Calculated properties

At the r²SCAN level, LiNi<sub>4</sub>Cd (F-43m) shows a ħω_p (intraband, unscreened) of 4.29 eV, a ħω of the lowest plasmon of 7.81 eV, a plasmonic figure of merit −ε′/ε″ at 633 nm of 0.53, a solar-weighted absorptance of an optically thick sample of 33 %, a daylight transmittance of a 10 nm film of 27 % and a mean imaginary dielectric constant ε₂ due to interband transitions at wavelengths of 800 to 2500 nm of 53.